Calculated properties

[MACE-MPA-0+D3(BJ) (machine-learned potential)] Hf₃Si₃N₈ in R3, No. 146: atomic volume = 11.3 Å^3/atom
[PBEsol] CoPdB in Ima2, No. 46: formation energy from the elements = -0.09 eV/atom